nickel disilicide (NiSi₂) (Fm3̄m) (0.2 at.% excess Si) was studied in PBEsol + transition-state theory with r²SCAN vibrations (remark: the same calculation in r2SCAN missed its lab check on diffusion in compounds; which defect holds an off-stoichiometry is unsure; leaves out a mechanism that could be faster), where its diffusion activation energy Q of Ni for net transport, not tracer diffusion, at 300 °C equals 2.21 eV, its log10 D_Ni (cm²/s) at 100 °C, net transport, not tracer equals -32.2, its log10 D_Ni (cm²/s) at 300 °C, net transport, not tracer equals -21.7 and its log10 D_Ni (cm²/s) at 400 °C, net transport, not tracer equals -18.8.

Within harmonic transition-state theory on rev-vdW-DF2, cleavage of a bond to H in SiH₃N(C(CH₃)(NCH₃))(CH₃)* forming SiH₂N(C(CH₃)(NCH₃))(CH₃)* and H* on CsCl-type RuSi(110) terminated by a mixed Ru/Si layer (remark: this method missed its lab check on barriers; it probably has a faster way to split; no saddle was found on the path) is found to have a base-10 logarithm of the forward reaction rate constant in s⁻¹ at 200 °C of 9.7, a base-10 logarithm of the forward reaction rate constant in s⁻¹ at 300 °C of 10.3, a base-10 logarithm of the forward reaction rate constant in s⁻¹ at 400 °C of 10.8, a 300 °C reverse rate constant per site at unit coverages, log10(k/s⁻¹) of 8.2 and a base-10 logarithm of the reactive sticking coefficient at 300 °C of 0.0.

the gas-phase dissociative ionization e⁻ + Nb(NtBu)F3 → NbF3⁺ + NtBu + 2 e⁻ was studied in PBE0-D3(BJ)//ωB97X-D3(BJ) (remark: not checked against measurements), where its thermochemical threshold E_th(0 K) equals 13.86 eV.

one Hf atom on an unsupported 1H-MoS₂ monolayer in which a single Mo is replaced with Nb was studied in HSE06+rVV10 on r²SCAN+rVV10 geometries (remark: the same calculation in r2SCAN+rVV10 missed its lab check), where its transition-state energy relative to the isolated atom, for passage through the sheet equals -2.27 eV and its energy relative to an adatom on the pristine sheet at the transition state for passing through equals 0.37 eV.

A top Co atom (originally bonded to 5 Cl) carrying 2 THF on CoCl₂ (101̄4) surface (1.49 nm² cell) was studied in r²SCAN+rVV10, where its net Bader charge on the Co atom equals 1.30 e, its total Bader charge of the ligands equals 0.10 e, its distance the Co atom is displaced outwards equals 0.86 Å, its minimum Co-surface bond length equals 2.37 Å and its number of bonds anchoring the cobalt atom to the surface that remain equals 3.

the gas-phase dissociative ionization e⁻ + Sn(nBu)Cl3 → Sn(nBu)Cl2 + Cl⁺ + 2 e⁻ was studied in ωB97M-V//ωB97X-D3(BJ) (remark: not checked against measurements), where its thermochemical threshold E_th(0 K) equals 16.78 eV.

Al_Hf–V_O pair at the 180° (110) DW in polar o-phase Hf₀.₅Zr₀.₅O₂ (Pca2_1) (with the tetragonal pattern reversed and the polar layers in register, cations ordered in planes that alternate along c, charge +1, defect at (0, 0, 0) and (0.25, -0.25, 0.25) of the non-polar parent's cell, 3-fold O site, one defect per 74 Å² of wall, wall moving with oxygen crossing the cation plane) was studied in r²SCAN+rVV10 (remark: not checked against measurements; depends on the cell's width; an upper bound; uncorrected for its images' field, which can attract the wall), where its domain-wall step barrier through the defect, easier direction equals 0.274 eV, its energy barrier for the domain wall to step through the defect in the harder direction equals 0.800 eV, its ΔE_barrier for the DW to pass the defect, overall, easier direction equals 0.872 eV and its overall activation energy for the domain wall to cross the defect, harder direction equals 0.872 eV.

a near-interface O vacancy with 2 N substituted for 2 O beside it, for amorphous HfO₂ on amorphous In₂O₃ (1.3 Å into the amorphous In2O3 from interface 1) was studied in HSE06 (remark: one site in one model; a metastable level; the glass itself may hold the carrier; a nearby site is lower; a lower state of another sort isn't counted; this method missed its lab check), where its (+4/+3) charge transition level above the VBM of amorphous In₂O₃ equals 1.83 eV and its (+3/+2) charge transition level above the VBM of amorphous In₂O₃ equals 0.44 eV.

Within HSE06, a boron interstitial (Bᵢ) in silicon (Si) (charge 0, spin 1/2, about Cs symmetry, nucleus: Si with 4 Si at 2.32 to 2.35 Å, 6.67 Å from the atom with the most spin) (remark: this charge is never the stable one; the isotropic part lacks core polarization) is found to have an eigenvalue of A(²⁹Si) closest to zero of -14.5 MHz, a ²⁹Si hyperfine parameter A_2 (principal values ordered by magnitude) of -15.5 MHz and a largest-magnitude principal value of the ²⁹Si hyperfine tensor of -20.7 MHz.

A missing silicon atom (v_Si) in sinoite (disilicon dinitride oxide) (charge -3, spin 1/2, about C1 symmetry, nucleus: N with 2 Si at 1.65 to 1.67 Å, with the most spin) was studied in PBEsol on HSE06 geometries, where its isotropic hyperfine parameter A_iso of ¹⁴N equals 27.5 MHz, its b(¹⁴N) in A∥ = a + 2b equals 26.7 MHz, its ¹⁴N nuclear quadrupole coupling constant equals 3.44 MHz and its Voronoi atomic spin population ρ equals 0.558 electrons.

Within RPBE at r²SCAN's lattice, the hafnium–silicon complex (Hf_Si–Si_N) in β-silicon nitride (charge +4, Cs symmetry, local vibrational mode: the highest of 4 found about its light atoms, mainly a stretch of N-Si) (remark: further local modes may be missing; may lie within the host's longitudinal optical band) is found to have a harmonic frequency ω of 1140 1/cm.

Within binary-encounter-Bethe (BEB) theory on Hartree-Fock orbitals with an ωB97M-V threshold, gaseous triaz (name: the neutral radical of the 1,3-diisopropyltriazenido ligand) is found to have a maximum total electron ionization cross section σ_max of 20.4 Å².

Zn₁₁Y₃ (Immm) (r2SCAN structure, axes a < b < c) was studied in LAK, where its ballistic conductance per unit area across the (111) plane equals 0.527 ×10¹⁵ S/m².

Sulfur at the nitrogen position (S_N) in aluminum nitride (AlN) (in its lowest form at each charge) was studied in DD-r²SCAN (remark: not checked against measurements), where its defect relaxation volume for q = 0 equals 14.4 Å3, its strain derivative of the formation energy in charge state 0 under tensile biaxial strain in the (001) plane equals -249 meV/%, its strain derivative of the defect formation energy for uniaxial stress along [100] (tensile strain positive), charge state 0, minimum over defect orientations equals -94 meV/% and its dE_f/dε for uniaxial stress ∥ [100] (ε > 0 in tension, q = 0, max. over orientations) equals -79 meV/%.

a short-circuited NiSi₂(110)/wurtzite AlN(0001)/NiSi₂(110) capacitor (8 cation planes thick, fluorite-type NiSi2 strained to fit the film, abrupt single-domain model, planes counted from the interface that the polarization points away from) was studied in r²SCAN+rVV10 (remark: not checked against measurements; an electrode reconstructed), where its DOS(E_F) of cation plane 7 equals 0.0030 per eV per cation and its DOS(E_F) of cation plane 8 equals 0.020 per eV per cation.

the gas-phase reaction HfCpCl3 + Si(OCH3)(OSiH3)3 → Hf(OSi(OSiH3)3)CpCl2 + CH3Cl (second reactant: a molecular model of a methoxy group; surface modeled: silica) was studied in transition-state theory with Eckart tunneling on PW6B95-D3(BJ)//ωB97X-D3(BJ) (remark: not checked against measurements), where its log10 rate constant (cm3 molecule-1 s-1, 100 °C, high-P limit) equals -42.1, its log10 rate constant (cm3 molecule-1 s-1, 200 °C, high-P limit) equals -37.0, its log10 rate constant (cm3 molecule-1 s-1, 300 °C, high-P limit) equals -33.6 and its log10 rate constant (cm3 molecule-1 s-1, 400 °C, high-P limit) equals -31.1.